| formula | symmetry | case | theory | remark | result |
|---|---|---|---|---|---|
| Fe interstitial in hydrogenated amorphous silicon nitride (a-SiN:H, 20 at.% H) | - | charge +3, Fermi level at mid-gap, mean over cells' lowest sites | DD-PBE0 on r2SCAN geometries | not checked against measurements; the glass is a bond-switching model; the guest binds to a flaw of the glass in some cells | dissolution energy with respect to a free Fe atom 1.40 eV |
| hexagonal lanthana | - | Sn(La) defect, net spin 1 μB at charge -2 and 0 μB at charge -3 | HISS | one charge is never the lowest (negative U); the same atoms are lower as another defect | total mass-weighted distortion ΔQ (-2/-3) 4.06 amu^½ Å; largest single-atom relaxation between charge states -2 and -3 0.23 Å |
| α-quartz SiO2 | P3221 | Hf on Si's site next to interstitial O, charge +2, spin 1, about C1 symmetry, nucleus: O with 2 Si at 1.57 to 1.64 Å, 3.14 Å from the atom with the most spin | HSE | - | ¹⁷O A-tensor eigenvalue of smallest magnitude -1.52 MHz; intermediate-magnitude principal value of the ¹⁷O hyperfine tensor -1.67 MHz; ¹⁷O A-tensor eigenvalue of largest magnitude -4.71 MHz; core spin-polarisation contribution to A_iso(¹⁷O) 0.54 MHz |
| H_i at the Si3N4/GaN interface for both polarities of GaN | - | 2.7 Å into the amorphous Si3N4 from interface 1, the Ga face, (0001), of GaN against Si3N4, bonded to 1 N at charge +2, bonded to 1 Si at charge -1 | HSE | one site in one model; the defect moves or rebonds away from this site; the H stays a proton, with its electrons on the stack's own atoms; this method missed its lab check | U_eff (q = +1) 3.42 eV |
| interstitial hydrogen near the interface between SiO2 and Si(111) | - | 0.8 Å into the Si from interface 1, bonded to 2 Si at charge +1, bonded to 1 Si at charge -1, Fermi level at the VBM of Si, against H2 molecules | HSE | one site in one model; not checked against measurements | formation energy of the +1 charge state 0.57 eV; formation energy of the 0 charge state 1.63 eV |
| rutile GeO2 | P42/mnm | Pd on Ge's site, charge -1, spin 1/2, about C2h symmetry, nucleus: O with 3 Ge at 1.84 to 1.90 Å, 4.4 Å from the atom with the most spin, mean of 2 alike | PBEsol on HSE06 geometries | - | isotropic ¹⁷O HFCC -26.5 MHz; ¹⁷O anisotropic hfi parameter (A∥ − a)/2 -2.36 MHz; ¹⁷O NQCC 7.41 MHz; net spin within the atom's Voronoi cell 0.016 electrons |
| hexagonal Al1 C1 Ta2 | #194 | B hopping between interstitial positions, at rest B takes a site of C and pushes that atom out | r2SCAN+rVV10 on rescaled r2SCAN geometries | not checked against measurements; the lowest interstitial has a host atom off its site, which may take a high barrier to reach; in the undisturbed crystal it would dissolve less, bind to vacancies more strongly and perhaps move faster; reaching this path from the most stable site may cost more | diffusion barrier in the (001) plane without zero-point correction 1.34 eV; ZPE-corrected (001) in-plane migration barrier (ZPE from r2SCAN) 1.29 eV |
| amorphous InGaO_x (In/Ga = 3/1) | - | In atom (neighbours O at 2.04, 2.15, 2.17, 2.21 and 2.27 Å; nearest metal Ga at 2.97 Å; 2.4 Å from the defect) at an O vacancy (charge +2; the missing O was bonded to 2 In and 1 Ga; nearest metals In at 2.3 Å, Ga at 2.3 Å, In at 2.4 Å, Ga at 3.2 Å and In at 3.4 Å) | LAK ΔSCF on r2SCAN geometries | not checked against measurements; a learned potential made the glass; includes a lasting rearrangement of the glass; without the cell's charged background, about 0.2 eV higher per unit of positive charge | ΔEB(In 3d) with respect to the pristine-film In average 0.66 eV |
| cubic magnesium oxide | #225 | Ti(Mg) defect, net spin 1 μB at charge +1 and 2 μB at charge 0 | DD-r2SCAN | the carrier changes its orbital on the way; such barriers missed their lab check, and real ones can be far lower | Marcus activation energy for electron capture by the defect in charge state +1 0.32 eV |
| 3C-SiC crystal (F-43m) with 1.5×10²¹ beryllium atoms per cubic centimeter incorporated on 3.12% of its silicon sites | - | periodic array of neutral dopants, at the undoped r2SCAN lattice, site symmetry 3m, no spin-orbit coupling | LAK on r2SCAN geometries | not checked against measurements; another form is close in energy, and other methods may prefer it | doping-induced valence band edge shift (aligned at the host cores) 0.112 eV; valence-band-edge spectral weight after doping 82 %; Be contribution to the valence band maximum 3.0 %; VBM exchange splitting ΔEex (minority − majority) -0.075 eV; EC(doped) − EC(undoped) with the host cores aligned 0.145 eV; conduction-band-edge spectral weight after doping 99 % |
| InAl3As4 | P-43m | Si on As's site, an ordered alloy | HSE | - | dNN(Si–Al) at q = 0 2.44 Å; Si displacement from the ideal lattice site, charge state 0 0.09 Å |
| β-gallium(III) oxide | - | K(Ga) defect, on the Ga site with 6 O neighbours at a mean 2.00 Å, net spin 1 μB at charge -1 and 0 μB at charge -2 | HISS + one-dimensional multiphonon theory with HSE06 coupling | one charge is never the lowest (negative U); such values missed their lab check badly, and real capture can be far faster | direct multiphonon electron capture cross-section at 300 K, charge state -1 5.7e-24 cm² |
| amorphous In-Ga-Zn oxide (In:Ga:Zn = 2:1:1) | - | O atom (bonded to 2 In, 1 Ga and 1 Zn; 2.80 Å from the defect) at an O vacancy with one H 2.2 Å away (charge -1; as H on metal; the missing O was bonded to 1 In and 2 Ga; the metals nearest to the vacant site are Ga at 1.0 Å, Ga at 1.8 Å, In at 2.7 Å, In at 3.0 Å and Zn at 3.4 Å) | r²SCAN | such values missed their lab check; a learned potential made the glass; metals trap two of the electrons, and in HSE06 such forms are almost never as stable as charge +1; the sign means little, as η is near 1 | oxygen-17 quadrupolar coupling C_Q -3.47 MHz; electric field gradient asymmetry parameter 0.96 |
| Mg on the Si site at the (114)[1-10] symmetric tilt grain boundary in C11b WSi2 | - | substituting for Si 3.1 Å from the boundary plane, one solute atom per 0.82 nm² | r²SCAN | not checked against measurements | E_seg relative to a substitutional site in bulk WSi2 (negative if bound) 0.06 eV |
| Si0.5Ge0.5(100)-(2×1):H, one H per dimer atom, with an added O areal density of 3.3 nm⁻² | - | recoil ejection of SiH from the surface, kick along the outward normal to the group SiH as a whole, which has 1 Si-Ge and 2 Si-O bonds to the surface and whose Si lies 1.36 Å below the highest atom, 1.22 nm² cell at 0 K, one trajectory after a recoil of 15.58 eV | r2SCAN molecular dynamics | - | SiH displacement along the outward normal at t = 66.25 fs 3.52 Å; SiH displacement along the outward normal at t = 86.55 fs 4.00 Å |
| an O vacancy with added H near the interface of amorphous HfO2 on amorphous SiO2 | - | 5.5 Å into the amorphous HfO2 from interface 1 | r²SCAN | one site in one model; not checked against measurements | Eb (positive if bound) vs. interstitial H 3.8 Å into amorphous HfO2, EF at the conduction band minimum of amorphous HfO2 -0.38 eV |